Calculated properties

Calculations on tetragonal Zr6Ti4AgAu (space group I4/mmm, tetragonal) with optB86b-vdW (remark: doubtful: it includes the strain energy of another functional's geometry) yield an E_f of -0.10 eV per atom.
Calculations on orthorhombic LaAuSe2 (space group Pnnm, orthorhombic) with BEEF-vdW yield an E_f of -1.31 eV per atom.